Formula; Functional; Electronic mean free path ℓ at T = 300 K [nm]
D019 MoRh3; phonons alone in PBEsol, at 300 K; 6.7